α-Al2O3 (space group R-3c), Y on Al's site next to Y on Al's site, charge +1, spin 1/2, about C1 symmetry, nucleus: Al with 6 O at 1.85 to 1.97 Å, 1.88 Å from the atom with the most spin by HSE06 => ²⁷Al quadrupolar coupling constant 1.63 MHz, nuclear quadrupole coupling asymmetry η 0.84, N↑ − N↓ in the atom's Voronoi cell -0.006 electrons, Ns↑ − Ns↓ in the atom's PAW sphere -0.002 electrons, net p-electron spin within the atom's projector augmented-wave sphere -0.003 electrons, d-projected spin magnetization within the atom's PAW sphere -0.001 electrons